{"compound": "CoPtAl2", "space_group": "P21", "method": "r²SCAN", "crystallographic density D_x [g cm⁻³]": 9.500, "average distance from each atom to its closest neighbor [Å]": 2.447, "unit cell dimension a [Å]": 4.746, "lattice constant b [Å]": 4.769, "lattice parameter c [Å]": 4.757, "lattice angle β of the conventional cell [degrees]": 90.08}
{"compound": "Ta3Ti3In2", "space_group": "I4mm", "method": "r²SCAN", "crystallographic density D_x [g cm⁻³]": 10.35, "average distance from each atom to its closest neighbor [Å]": 2.811, "unit cell dimension a [Å]": 4.824, "lattice parameter c [Å]": 12.63, "mean bond length at the Ti site for 8-fold coordination [Å]": 2.828, "mean bond length at the Ta site for 8-fold coordination [Å]": 2.869}
{"compound": "stannic sulfide (SnS2)", "space_group": "Pa-3", "experiment": "SnS2 (P-3m1): density 4.5 g/cm³ (288 to 298 K)", "method": "r²SCAN", "crystallographic density D_x [g cm⁻³]": 4.797, "average distance from each atom to its closest neighbor [Å]": 2.587, "unit cell dimension a [Å]": 6.326, "mean bond length at the S site for 3-fold coordination [Å]": 2.587}
{"compound": "Pt4Co3NiGa4", "space_group": "P-1", "method": "r²SCAN", "crystallographic density D_x [g cm⁻³]": 13.23, "average distance from each atom to its closest neighbor [Å]": 2.556, "unit cell dimension a [Å]": 4.590, "lattice constant b [Å]": 6.221, "lattice parameter c [Å]": 6.463, "mean bond length at the Ni site for 12-fold coordination [Å]": 2.686}
{"compound": "Ti2CoNiGe2", "space_group": "Pmc21", "method": "r²SCAN", "crystallographic density D_x [g cm⁻³]": 7.281, "average distance from each atom to its closest neighbor [Å]": 2.433, "unit cell dimension a [Å]": 3.730, "lattice constant b [Å]": 7.039, "lattice parameter c [Å]": 6.229, "mean bond length at the Ti site for 16-fold coordination [Å]": 2.922}
{"compound": "Y3RhAlIn2Ge2", "space_group": "Ama2", "method": "r²SCAN", "crystallographic density D_x [g cm⁻³]": 6.737, "average distance from each atom to its closest neighbor [Å]": 2.788, "unit cell dimension a [Å]": 8.576, "lattice constant b [Å]": 12.34, "lattice parameter c [Å]": 7.188, "mean bond length at the Al site for 6-fold coordination [Å]": 2.764}
{"compound": "La5Y3Bi4As2Te2", "space_group": "Cm", "method": "r²SCAN", "crystallographic density D_x [g cm⁻³]": 7.042, "average distance from each atom to its closest neighbor [Å]": 3.119, "unit cell dimension a [Å]": 15.62, "lattice constant b [Å]": 9.001, "lattice parameter c [Å]": 9.032, "lattice angle β of the conventional cell [degrees]": 125.1}
{"compound": "Hf6MnAsP", "space_group": "P-6", "method": "PBEsol", "crystallographic density D_x [g cm⁻³]": 12.69, "average distance from each atom to its closest neighbor [Å]": 2.661, "unit cell dimension a [Å]": 7.303, "lattice parameter c [Å]": 3.490, "mean bond length at the As site for 9-fold coordination [Å]": 2.841, "mean bond length at the P site for 9-fold coordination [Å]": 2.769}
{"compound": "Sc8Sn3GeSe4", "space_group": "R-3m", "method": "PBEsol", "crystallographic density D_x [g cm⁻³]": 5.313, "average distance from each atom to its closest neighbor [Å]": 2.753, "unit cell dimension a [Å]": 7.749, "lattice parameter c [Å]": 19.91, "mean bond length at the Ge site for 6-fold coordination [Å]": 2.749, "mean bond length at the Sn site for 6-fold coordination [Å]": 2.847}
{"compound": "LiMg3Rh4Zn4", "space_group": "Cm", "method": "r²SCAN", "crystallographic density D_x [g cm⁻³]": 7.330, "average distance from each atom to its closest neighbor [Å]": 2.618, "unit cell dimension a [Å]": 6.125, "lattice constant b [Å]": 8.461, "lattice parameter c [Å]": 6.758, "lattice angle β of the conventional cell [degrees]": 103.1}
{"compound": "HfO", "space_group": "P-62m", "method": "r²SCAN", "crystallographic density D_x [g cm⁻³]": 12.98, "average distance from each atom to its closest neighbor [Å]": 2.161, "mean bond length at the Hf site for 3-fold coordination [Å]": 2.200}
{"compound": "Cr4MoWS4Se8", "space_group": "Cm", "method": "rVV10", "remark": "doubtful", "crystallographic density D_x [g cm⁻³]": 5.801, "average distance from each atom to its closest neighbor [Å]": 2.447, "unit cell dimension a [Å]": 39.55, "lattice constant b [Å]": 3.241, "lattice parameter c [Å]": 5.628, "lattice angle β of the conventional cell [degrees]": 98.11}
{"compound": "MgSbAs", "space_group": "Cmc21", "method": "r²SCAN", "crystallographic density D_x [g cm⁻³]": 4.857, "average distance from each atom to its closest neighbor [Å]": 2.697, "unit cell dimension a [Å]": 8.380, "lattice constant b [Å]": 8.935, "lattice parameter c [Å]": 12.11, "mean bond length at the Sb site for 7-fold coordination [Å]": 3.051}
{"compound": "RbKTlFeO4", "space_group": "I-4", "method": "r²SCAN", "remark": "not the ground state", "crystallographic density D_x [g cm⁻³]": 5.155, "average distance from each atom to its closest neighbor [Å]": 2.142, "unit cell dimension a [Å]": 6.034, "lattice parameter c [Å]": 7.940, "mean bond length at the K site for 4-fold coordination [Å]": 2.814, "mean bond length at the Rb site for 4-fold coordination [Å]": 2.762}
{"compound": "Sc6Cd5Si", "space_group": "Cmmm", "method": "r²SCAN", "crystallographic density D_x [g cm⁻³]": 5.653, "average distance from each atom to its closest neighbor [Å]": 2.937, "unit cell dimension a [Å]": 4.918, "lattice constant b [Å]": 14.86, "lattice parameter c [Å]": 6.913, "mean bond length at the Cd site for 8-fold coordination [Å]": 3.037}
{"compound": "ordered Sr0.5Ca2.5Zn2Ga", "space_group": "P3m1", "method": "r²SCAN", "crystallographic density D_x [g cm⁻³]": 3.783, "average distance from each atom to its closest neighbor [Å]": 3.159, "unit cell dimension a [Å]": 5.223, "lattice parameter c [Å]": 12.80, "mean bond length at the Ca site for 8-fold coordination [Å]": 3.194, "mean bond length at the Sr site for 8-fold coordination [Å]": 3.227}
{"compound": "NbVCrCo", "space_group": "I4/mmm", "method": "r²SCAN", "remark": "doubtful", "crystallographic density D_x [g cm⁻³]": 7.785, "average distance from each atom to its closest neighbor [Å]": 2.602, "unit cell dimension a [Å]": 4.272, "lattice parameter c [Å]": 11.91, "mean bond length at the V site for 14-fold coordination [Å]": 2.776, "mean bond length at the Nb site for 14-fold coordination [Å]": 2.777}
{"compound": "Ga4C3", "space_group": "C2/m", "method": "r²SCAN", "crystallographic density D_x [g cm⁻³]": 6.042}
{"compound": "W4NbMoGe4Si8", "space_group": "Amm2", "method": "r²SCAN", "crystallographic density D_x [g cm⁻³]": 9.389, "average distance from each atom to its closest neighbor [Å]": 2.624, "unit cell dimension a [Å]": 4.609, "lattice constant b [Å]": 7.991, "lattice parameter c [Å]": 13.82, "mean bond length at the Mo site for 10-fold coordination [Å]": 2.650}
{"compound": "TaTiRu2Ni2Pt2", "space_group": "Cmmm", "method": "r²SCAN", "crystallographic density D_x [g cm⁻³]": 14.10, "average distance from each atom to its closest neighbor [Å]": 2.632, "mean bond length at the Ta site for 12-fold coordination [Å]": 2.699, "mean bond length at the Ti site for 12-fold coordination [Å]": 2.693}
{"compound": "LaY3Hf3ZrO14", "space_group": "R-3m", "method": "r²SCAN", "crystallographic density D_x [g cm⁻³]": 7.143, "average distance from each atom to its closest neighbor [Å]": 2.122, "unit cell dimension a [Å]": 7.452, "lattice parameter c [Å]": 18.22, "mean bond length at the Hf site for 6-fold coordination [Å]": 2.064, "mean bond length at the Zr site for 6-fold coordination [Å]": 2.087}
{"compound": "Sc4Sb2PS", "space_group": "Cmmm", "method": "r²SCAN", "crystallographic density D_x [g cm⁻³]": 4.560, "average distance from each atom to its closest neighbor [Å]": 2.780, "unit cell dimension a [Å]": 7.951, "lattice constant b [Å]": 11.24, "lattice parameter c [Å]": 3.964, "mean bond length at the Sb site for 6-fold coordination [Å]": 2.809}
{"compound": "LiMg2Ni3H9", "space_group": "P-3m1", "method": "r²SCAN", "crystallographic density D_x [g cm⁻³]": 3.782, "average distance from each atom to its closest neighbor [Å]": 1.763, "unit cell dimension a [Å]": 4.631, "lattice parameter c [Å]": 5.690, "mean bond length at the Li site for 12-fold coordination [Å]": 2.316, "mean bond length at the Mg site for 12-fold coordination [Å]": 2.320}
{"compound": "In4Sb4SeS3", "space_group": "Cm", "method": "HSE06+D3", "crystallographic density D_x [g cm⁻³]": 4.839, "average distance from each atom to its closest neighbor [Å]": 2.628, "unit cell dimension a [Å]": 13.24, "lattice constant b [Å]": 8.000, "lattice parameter c [Å]": 8.497, "lattice angle β of the conventional cell [degrees]": 121.2}
{"compound": "Sr4Mg2Bi3P", "space_group": "Cm", "method": "r²SCAN", "crystallographic density D_x [g cm⁻³]": 5.196, "average distance from each atom to its closest neighbor [Å]": 2.976, "unit cell dimension a [Å]": 17.54, "lattice constant b [Å]": 4.689, "lattice parameter c [Å]": 8.214, "lattice angle β of the conventional cell [degrees]": 90.81}
{"compound": "Li9SbAs2", "space_group": "Immm", "method": "r²SCAN", "crystallographic density D_x [g cm⁻³]": 3.007, "average distance from each atom to its closest neighbor [Å]": 2.669, "unit cell dimension a [Å]": 4.439, "lattice constant b [Å]": 6.251, "lattice parameter c [Å]": 13.30, "mean bond length at the Sb site for 8-fold coordination [Å]": 2.808}
{"compound": "Sn3TeSeS2", "space_group": "P-1", "method": "PBEsol", "crystallographic density D_x [g cm⁻³]": 5.458, "average distance from each atom to its closest neighbor [Å]": 2.739, "unit cell dimension a [Å]": 7.794, "lattice constant b [Å]": 7.819, "lattice parameter c [Å]": 7.898, "mean bond length at the Te site for 5-fold coordination [Å]": 3.063}
{"compound": "NbWCo10Pt2Al2", "space_group": "Imm2", "method": "r²SCAN", "crystallographic density D_x [g cm⁻³]": 11.06, "average distance from each atom to its closest neighbor [Å]": 2.477, "unit cell dimension a [Å]": 5.448, "lattice constant b [Å]": 8.289, "lattice parameter c [Å]": 8.709, "mean bond length at the Nb site for 12-fold coordination [Å]": 2.627}
{"compound": "ordered Cs0.5Rb0.5HBrCl", "space_group": "C2", "method": "HSE06", "crystallographic density D_x [g cm⁻³]": 2.901, "average distance from each atom to its closest neighbor [Å]": 2.073, "unit cell dimension a [Å]": 11.54, "lattice constant b [Å]": 7.702, "lattice parameter c [Å]": 7.430, "lattice angle β of the conventional cell [degrees]": 128.6}
{"compound": "ordered Mg0.125Cd0.25Zn0.625O", "space_group": "Pm", "method": "r²SCAN", "crystallographic density D_x [g cm⁻³]": 5.672, "average distance from each atom to its closest neighbor [Å]": 1.992, "unit cell dimension a [Å]": 5.754, "lattice constant b [Å]": 3.294, "lattice parameter c [Å]": 11.02, "lattice angle β of the conventional cell [degrees]": 99.50}
{"compound": "NbO2", "space_group": "Cmcm", "experiment": "NbO2 (I41/a): density 5.9 g/cm³ (X-ray)", "method": "r²SCAN", "crystallographic density D_x [g cm⁻³]": 5.099, "average distance from each atom to its closest neighbor [Å]": 1.894, "unit cell dimension a [Å]": 6.141, "lattice constant b [Å]": 9.187, "mean bond length at the Nb site for 4-fold coordination [Å]": 1.979}
{"compound": "CsAgRuBrCl5", "space_group": "P1", "method": "PBEsol", "crystallographic density D_x [g cm⁻³]": 3.486, "average distance from each atom to its closest neighbor [Å]": 2.488, "unit cell dimension a [Å]": 6.496, "lattice constant b [Å]": 6.660, "lattice parameter c [Å]": 7.578, "avg. NN distance (Cl) [Å]": 2.318}